Simulation summary

crystal	system	method	remark	core-level Co 2p3/2 binding-energy shift (relative to the substrate's own line) [eV]	initial-state part of the Co 2p3/2 shift (relative to the substrate's own line) [eV]	final-state (screening) part of the Co 2p3/2 shift (relative to the substrate's own line) [eV]
pristine CoSi$_{2}$(111) terminated by a complete Si–Co–Si triple layer	surface Co atom (bonded to H and 7 Si; 0.5 Å below the adsorbate-free surface's top heavy atom) beside reacted HI (split into I (on Co and Si) and H (on Co)), areal coverage of 0.91 per square nanometer	r2SCAN ΔSCF on r2SCAN+rVV10 geometries	its lab check passed, but had no case like this; other products may be lower	-0.03	0.09	-0.12
adsorbate-free Co (0001) facet	surface Co atom (bonded to 2 H and 9 Co; 0.1 Å above the adsorbate-free surface's top heavy atom) beside reacted Si2H6 (split into H4Si2 (on Co) and 2 × H (on Co)), areal coverage of 1.19 per square nanometer	r2SCAN ΔSCF on r2SCAN+rVV10 geometries	its lab check passed, but had no case like this; other products may be lower; about the mean of a spin-split line	0.01	0.04	-0.03